DFT results

[HSE06] β-Ga2O3, substitutional vanadium impurity at the gallium site, charge 0, spin 1, on the Ga site with 6 O at a mean 2.00 Å, about Cs symmetry, nucleus: Ga with 4 O at 1.83 to 1.86 Å, 3.34 Å from the atom with the most spin, mean of 2 alike: nuclear quadrupole coupling constant (NQCC) of gallium-69 = 15.8 MHz, ηQ = 0.79, N↑ − N↓ in the atom's Voronoi cell = 0.003 electrons, PAW-sphere s spin population of the atom = 0.002 electrons, atomic p spin population ρp (PAW sphere) = 0.002 electrons